Calculated properties

an O-vacancy defect near the HfO2(100) (orthorhombic)/Al2O3 (amorphous) interface (distance into orthorhombic HfO2 from interface 2: 2.8 Å, site with 4 Hf bonds) was studied in HSE06 hybrid DFT (remark: one site in one model; a metastable level; this method missed its lab check), where its Franck–Condon level for the +1 → 0 charge change, measured up from the VBM of orthorhombic HfO2 equals 4.81 eV, its E_relax after vertical transition (+1 → 0) equals 1.10 eV, its Franck–Condon level for the 0 → +1 charge change, measured up from the VBM of orthorhombic HfO2 equals 2.60 eV, its E_relax after vertical transition (0 → +1) equals 1.11 eV and its mass-weighted structural difference between the equilibrium geometries in charge states +1 and 0 equals 3.8 amu^½ Å.